First-principles data

binary-encounter-Bethe (BEB) theory on G0W0 levels//ωB97X-D3(BJ) run on gaseous Ge(SH)2, name: bis(sulfanyl)germanium (remark: not checked against measurements) finished: electron energy at the ionization cross section maximum = 56 eV
LAK on r2SCAN geometries run on Zn-substituted GaAlAs2 (P-4m2, 6.25% of Al atoms replaced, dopant density 6.8×10²⁰ cm⁻³), neutral dopants arranged periodically in an ordered alloy, fixed undoped r2SCAN cell, without spin-orbit interaction (remark: the same calculation in HSE06 missed its lab check) finished: hole optical effective mass along c from the rigid bands of the pristine host at equal carrier density = 0.498 m₀, rigid-band in-plane (⊥ c) optical effective mass of the undoped host at the same hole density = 0.499 m₀
HSE06 run on cubic gallium phosphide, substitutional Au impurity at the Ga site, charge -1, spin 1/2, about Cs symmetry, nucleus: Au with 4 P at 2.40 to 2.42 Å, part of the defect, 2.42 Å from the atom with the most spin finished: spin density integrated over the atom's Voronoi cell = 0.228 electrons, s-orbital spin population in the atom's PAW sphere = -0.004 electrons, p-orbital spin population in the atom's PAW sphere = 0.048 electrons, d contribution to the site's PAW-sphere spin magnetisation = 0.144 electrons
ωB97M-V/SMD//B3LYP-D4 run on the aqueous oxidation of the Al-Sb bond of AlCl2(H2O)-SbH2 (a cluster model of AlSb) by Br2, 3 further explicit waters, etchant at 1 mol/L, one-step oxidation (remark: this method missed its lab check; rough, as its top isn't a saddle; the metal has fewer neighbors than in many solids, so may react far more easily than its film; the metal may hold too few waters; ωB97M-V's barriers on metals are below measured ones) finished: Gibbs energy of activation at 25 °C taken as the largest increase from the reactants or any preceding minimum = 7.9 kJ/mol, log10(k_Eyring/s⁻¹) per bond at 25 °C with 1 mol/L etchant = 11.4
PBEsol ΔSCF on r2SCAN+rVV10 geometries run on adsorbate-free Cu(111), surface Cu atom (bonded to H and 9 Cu; level with the adsorbate-free surface's top heavy atom; one of 2 alike) beside the adsorbed product of the step GeH4 → GeH3* + H*, surface coverage 1.14 nm⁻² (remark: its lab check passed, but had no case like this; the product may have lower forms) finished: Cu 2p3/2 core-level binding energy relative to EF (calibrated against one experimental peak) = 932.73 eV, Cu 2p3/2 BE shift from the substrate signal = -0.08 eV
RPBE on r2SCAN geometries run on gold (Au) (#225), Au-site Fe at the energy barrier top for 1/6[11-2] shear on (111) (remark: not checked against measurements) finished: E_seg at the site nearest the fault plane, negative for binding = 0.059 eV, E_seg at the most stable site near the fault, negative for binding = 0.003 eV
r2SCAN+rVV10//rev-vdW-DF2 run on reaction Ti(N(CH3)2)2Cl2* + SiI3* → Ti(N(CH3)2)2Cl* + SiClI3* on Si-terminated C49-TiSi2(021) (axes a < c < b) (remark: the same calculation in rev-vdW-DF2 missed its lab check; the surface itself rearranges; an adsorbate has partly split; further bonds break past the saddle; the top lies below the separated reactants or products) finished: activation barrier from reactants adsorbed at infinite separation = 0.96 eV
HSE06 ΔSCF on r2SCAN+rVV10 geometries run on ZnO(0001) (wurtzite, hydroxylated, 5.6 bridging OH/nm²), Cl atom (in ClF2; bonded to 2 F, and to O of the surface) of reacted ClF3 (split into ClF2 (on O and Zn) and F (on Zn)), surface coverage 0.92 nm⁻² (remark: not checked against measurements; the slab has an unscreened polarization field; other products may be lower; less sure, as electrons probably drifted into a level that the hole pulls down) finished: ΔEB(Cl 2p3/2) relative to Cl bound to 3 F in ClF3(g) = -5.87 eV
TASK on r2SCAN geometries run on crystalline BAs (F-43m) containing 6.25 Ge_As impurities per hundred As sites (2.3×10²¹ cm⁻³), without spin-orbit coupling, periodic arrangement of neutral dopant atoms, undoped bulk r2SCAN cell dimensions (remark: not checked against measurements) finished: number of valence-band holes per acceptor = 1
HSE06 ΔSCF run on Al2O3/GaN(0001) stack, Ga atom (bonded to 1 H at 1.77 Å, 3 N at 1.98 to 2.09 Å and 1 O at 2.04 Å; bonded to the added H; 0.7 Å into the GaN from the interface at the Ga face (0001) of GaN) at interstitial H (charge -1; 0.1 Å into the amorphous Al2O3 from the interface at the Ga face (0001) of GaN) in a stack (remark: atoms' shifts narrowly missed their lab check; one small model of the interface; the glass has partly ordered) finished: Ga 2p XPS peak shift towards higher binding energy from the mean peak position inside defect-free GaN = -0.37 eV
r2SCAN molecular dynamics run on p(2×2)-reconstructed Si(100) slab (initially adsorbate-free, tilted dimers) with HCl added at an areal density of 1.7 nm⁻², recoil ejection of SiCl from the surface, T = 0 K, supercell area 1.18 nm², one trajectory following a 9.443 eV outward normal recoil of the whole SiCl species, with its Si atom 1.94 Å deeper than the topmost atom and 3 Si–Si bonds to the surface finished: atomic-sphere magnetic moment of the SiCl group at t = 9.75 fs = 0.00 Bohr magnetons, atomic-sphere magnetic moment of the SiCl group at t = 20.26 fs = 0.00 Bohr magnetons, atomic-sphere magnetic moment of the SiCl group at t = 33.87 fs = 0.00 Bohr magnetons, atomic-sphere magnetic moment of the SiCl group at t = 49.2 fs = 0.00 Bohr magnetons, atomic-sphere magnetic moment of the SiCl group at t = 66.8 fs = 0.00 Bohr magnetons, atomic-sphere magnetic moment of the SiCl group at t = 91 fs = 0.00 Bohr magnetons
LAK on r2SCAN geometries run on amorphous InGaZnO_x (In/Ga/Zn molar ratio 1/2/1), metal with a share of the trapped electrons at an O vacancy (charge 0) (remark: such values missed their lab check, which had only other elements; a learned potential made the glass; some sites include a lasting rearrangement of the glass) finished: average absolute ¹¹⁵In quadrupole coupling constant C_Q for the 4 sites where In is bonded to 5 O = 182 MHz
ωB97M(2) with measured sublimation enthalpies and rev-vdW-DF2's formation energy of the solid run on the reaction Ni(EtCp)2(g) + 2 SiH3N(CH3)2(g) → NiSi2(s) + 2 cyclo[C(CHCH3)CHCHCHCH](g) + 2/7 cyclo[C(CCH2)CHCHCHCH](g) + 2 HCN(g) + 57/7 H2(g) (remark: the same calculation in ωB97M-V missed its lab check) finished: enthalpy change of the reaction at 298 K = 6.12 eV
r2SCAN+rVV10 run on one O atom on free-standing monolayer h-BN with a four-atom hole (one B and its three neighbours) (remark: r2SCAN+rVV10 missed the one such barrier measured; the atom falls into the opening, which then holds it; leaving the opening costs more) finished: activation energy for crossing the sheet from the site where it lands = 0.00 eV
RPBE//rev-vdW-DF2 run on Ni(Me-amd)2 adsorbed on Ni/Si-terminated NiSi(111) precovered with 7.8 Ni per nm², 1.54 nm² cell, Me-amd: N,N'-dimethylacetamidinate (remark: the same calculation in rev-vdW-DF2 missed its lab check on clean surfaces; the surface itself rearranges) finished: adsorption energy (negative values indicate binding) = -2.35 eV, E_ads − E_ads(clean surface), positive if weaker = 0.01 eV
r2SCAN run on vanadium aluminum carbide (V2AlC) (#194), MAX phase, (10-10)[-12-10] shear, other stresses relaxed finished: ε⊥ (normal to the slip plane) at shear strain γ = 21% = 3.3 %, ε⊥ (normal to the slip plane) at shear strain γ = 24.5% = 4.3 %, ε⊥ (normal to the slip plane) at shear strain γ = 26.2% = 4.8 %, ε⊥ (normal to the slip plane) at shear strain γ = 28% = 5.4 %